CrFe11Si4 [P4mm] by r2SCAN meta-GGA → formation energy from the elements -0.15 eV per atom
ZnCr2O4 [Fd-3m] by r2SCAN+U → formation energy from the elements -2.26 eV per atom [measured: formation enthalpy = -1554 kJ/mol (298 K)]
Nd3Cu4Sn2Ge2 [Immm] by r2SCAN meta-GGA → formation energy from the elements -0.65 eV per atom
Ga4SnO8 [C2/m] by r2SCAN+rVV10 → formation energy from the elements -2.09 eV per atom
Ru5Si3 [Pbam] by r2SCAN meta-GGA → formation energy from the elements -0.46 eV per atom
ZnSe [Fm-3m] by r2SCAN meta-GGA → formation energy from the elements -0.53 eV per atom [measured: ZnSe (F-43m): formation enthalpy = -170.3 kJ/mol]
Ba3Ir2O9 [R-3m] by r2SCAN meta-GGA → formation energy from the elements -1.90 eV per atom
MgP4 [P21/c] by r2SCAN meta-GGA → formation energy from the elements -0.40 eV per atom
Sr2OSe [Pmmn] by HSE06 hybrid DFT → formation energy from the elements -2.47 eV per atom
Sr4SiP4 [P-43n] by r2SCAN+rVV10 → formation energy from the elements -1.23 eV per atom
Nd4Ni3MnO12 [P-1] by r2SCAN+U → formation energy from the elements -2.62 eV per atom
AuSiP [R3m] by HSE06+D3 → formation energy from the elements -0.17 eV per atom
SrIn2S4 [Fddd] by r2SCANh → formation energy from the elements -1.32 eV per atom
KGaH4 [Pnma] by r2SCAN meta-GGA → formation energy from the elements -0.26 eV per atom
Mg4TeSe2S [Pmn21] by r2SCANh → formation energy from the elements -1.44 eV per atom
TmCu2Ge2 [I4/mmm] by r2SCAN meta-GGA → formation energy from the elements -0.52 eV per atom
Ta3Al [Cmcm] by revTPSS → formation energy from the elements -0.15 eV per atom [measured: Ta3Al (phase not stated): formation enthalpy = -37.2 kJ/mol (298 K, Knudsen effusion mass spectrometry)]
α-PbO2-type ZnF2 by r2SCAN meta-GGA → formation energy from the elements -2.59 eV per atom [measured: ZnF2 (P42/mnm): formation enthalpy = -764.4 kJ/mol, or -2.641 eV/atom (298 K, fluorine bomb calorimetry)]
La4SiO2 [Cmcm] by r2SCAN+rVV10 → formation energy from the elements -2.00 eV per atom
β-Mg3As2 [P-3m1] by r2SCANh → formation energy from the elements -0.79 eV per atom [measured: Mg3As2 (phase not stated): formation enthalpy = -440 kJ/mol (298 K, Knudsen effusion mass spectrometry)]
Tm3Ni3Al [Cmcm] by r2SCAN meta-GGA → formation energy from the elements -0.55 eV per atom
Hf4N [Pm-3m] by r2SCAN meta-GGA → formation energy from the elements -0.76 eV per atom
Ba3SbO [Pm-3m] by r2SCAN+rVV10 → formation energy from the elements -1.81 eV per atom
Bi2O2(BO3) [Cmc21] by r2SCAN meta-GGA → formation energy from the elements -1.58 eV per atom